Computed values

Task: estimate the DFT (r2SCAN) result for 4H-silicon carbide(0001) in P6_3mc (remark: may be polar).
Answer: γ_surf 4.30 J m-2
As measured, SiC (hexagonal, P63mc) has a mean surface energy of 3 J/m².

Q: What does DFT (r2SCAN) give for Fe13Si2(1-10) in P-1?
A: The γ_surf is 2.53 J m-2.

Q: What does DFT (r2SCAN) give for Au4Mg2Sr(312) in I4/mmm?
A: The γ_surf is 0.87 J m-2.

Q: What does DFT (r2SCAN) give for the (100) surface of MgFeGaO4 in P4122?
A: The γ_surf is 1.70 J m-2.